Simulation summary

According to GGA-PBEsol, TaNbP2 [#44] (+0.8% biaxial strain in the (001) plane) has an elastic strain energy of 2.216 meV/atom and a mean biaxial stress (tension positive) of 2.917 GPa.

At the SevenNet-l3i5 (machine-learned potential) level, Zr2V2GeSi [#99] shows an E_f of -0.73 eV/atom.